Computed values

low-density a-InGaZnO4 (ρ = 4.75 g/cm³), O atom (bonded to 2 Ga and 1 Zn at 1.82 to 1.94 Å) (the lower in coupling of 2 such), sample 6, generated by quenching, no defect introduced by r2SCAN with semicore states (remark: such values missed their lab check; a learned potential made the glass) → ¹⁷O quadrupole coupling C_Q (eQV_zz/h) 5.27 MHz
amorphous Ga-Zn oxide (Ga:Zn = 2:1), nearest metal to an H on metal at an O vacancy holding one H (charge +1) by HSE06 ΔSCF on r2SCAN geometries (remark: not checked against measurements; a learned potential made the glass; without the cell's charged background, about 0.2 eV higher per unit of positive charge; some sites include a lasting rearrangement of the glass) → Ga 2p core-level shift (CLS) averaged over 6 Ga sites and referenced to the mean Ga binding energy in the defect-free film -0.12 eV, minimum Ga 2p core-level binding-energy shift over 6 Ga sites (relative to the Ga mean in the defect-free film) -1.06 eV, XPS binding-energy shift of Ga 2p from the gallium average in the defect-free film (highest value among 6 sites where the probed atom is Ga) 0.51 eV
Al [Fm-3m, No. 225], Ti on one Al site paired with F displaced from the center of a second, vacant Al site, 3.52 Å pair in a 108-site cell, parent sites 3.99 Å apart, 2 host atoms common to both first shells, F–Al coordination number 3 by r²SCAN (remark: this method missed its lab check on indium's pairs in Cu and Ag; may include binding to the vacancy beside F; the interaction reaches far, so further shells and periodic images may matter; may not be converged with the k-mesh) → binding energy Eb (positive values indicate an attractive interaction) 0.100 eV
short-circuited capacitor of tetragonal P4mm KNbO3(001) with Co-terminated CoAl(001) electrodes, ferroelectric thickness 17 cation layers, KO terminal planes, CsCl-structure CoAl contacts strained to match the film, ideally abrupt interfaces, one domain by HSE06 band edges on the r2SCAN+rVV10 line-up (remark: this method missed its lab check; sensitive to spin; carriers spilled into the film in r2SCAN+rVV10, so barriers and fields reflect a pinned band edge, not the interface) → electron Schottky barrier height with polarization pointing away from the interface 0.91 eV, electron Schottky barrier height with polarization pointing toward the interface 0.14 eV, Φp (P pointing away from the interface) 2.00 eV, EF − EV at the interface that the polarisation points towards 2.77 eV
gas-phase reaction AlHMe2 + H2O → AlMe2(OH) + H2 by CCSD(T)//PBE0-D3(BJ) (remark: not checked against measurements; the reactants first form a complex; the barrier from the reactants' complex may be much higher) → ΔH‡ (298 K), one step, relative to separated reactants -21.7 kJ/mol
α-AlF3 [R-3c, No. 167], Cl interstitial (Cl_i) by DD-RSH-CAM (remark: a lower state may be missing; a further charge may be stable; the carriers may be the host's own; a charge may not be stable; the guest may have taken a host atom's site; this method missed its lab check) → q_max (stable charge states) 3 e
otherwise H-covered Si(001)-2×1, reaction I* + H* → HI(g) (recombinative desorption) at facing atoms of two dimer rows (Si-I and Ge-H), 2.36 nm² cell by HSE06-D3(BJ)//r2SCAN+rVV10 (remark: not checked against measurements; a state with two lone dangling bonds may have a lower, spin-polarized form) → E_rxn to fully separated products 3.14 eV
Cl-terminated Si(100)-(2×1) (one Cl per dimer atom), etch step (*Si)2(*SiCl)Si• + CF3I(g) → (*Si)2(*SiCl)SiI + CF3(g) (the dangling bond taking I from CF3I), in-plane cell area of 1.18 nm² by HSE06-D3(BJ)//r2SCAN+rVV10 (remark: its k-points omit Γ, so the gap may be too wide) → calculated band gap of the thin slab before the reaction step, including surface states 1.48 eV, energy of the highest occupied state of the initial slab, referenced to vacuum -6.30 eV, energy of the lowest unoccupied state of the initial slab, referenced to vacuum -4.83 eV, calculated E_LUMO − E_HOMO of the reacted thin slab (surface states counted, any gas product removed) 1.95 eV, highest occupied energy level of the slab relative to vacuum after the reaction step and removal of any gaseous product -6.46 eV, lowest unoccupied energy level of the slab relative to vacuum after the reaction step and removal of any gaseous product -4.51 eV
gas-phase electron-impact dissociative ionization e + LaCl3(AsH3) → LaCl2(AsH3)⁺ + Cl + 2e by CCSD(T)//ωB97X-D3(BJ) (remark: not checked against measurements) → thermochemical reaction threshold ΔE(0 K) 10.78 eV
β-Si3N4(0001) with 6.0 NH2 and 6.0 NH per nm², etch step (*N)2(*NH)SiCl + HF(g) → (*N)2(*NH)SiF + HCl(g) (HF replacing Cl), 1.50 nm² cell by HSE06-D3(BJ)//r2SCAN+rVV10 → calculated band gap of the thin slab before the reaction step, including surface states 4.36 eV, energy of the highest occupied state of the initial slab, referenced to vacuum -5.13 eV, energy of the lowest unoccupied state of the initial slab, referenced to vacuum -0.77 eV, calculated band gap of the thin slab at the transition state, including surface states 3.78 eV, calculated E_LUMO − E_HOMO of the reacted thin slab (surface states counted, any gas product removed) 4.30 eV, highest occupied energy level of the slab relative to vacuum after the reaction step and removal of any gaseous product -5.04 eV
the aqueous equilibrium [Pb(H2O)6]²⁺ + C3H2O4²⁻ ⇌ [Pb(C3H2O4)(H2O)3] + 3 H2O, ligand, in any protonation state: malonate by PBE0-D3(BJ)/SMD//B3LYP-D4 with no outer waters (remark: the same calculation in ωB97M-V/SMD missed its lab check; the method's mean absolute error on like measurements is 8.8 log units) → log10 of the complex formation constant at 25 °C 13.3
host Zn-O bond close to the interface of an amorphous SiO2 film on amorphous InGaZnO4, 0.6 Å into the amorphous SiO2 from interface 1, total charge 0, reaction: Zn-O + H2O → Zn-OH + H-O by HSE (remark: one path at one site in one model; the bonds that change differ from those named; not checked against measurements) → forward barrier height 2.12 eV, reverse activation energy 0.28 eV, reaction energy, ΔE 1.83 eV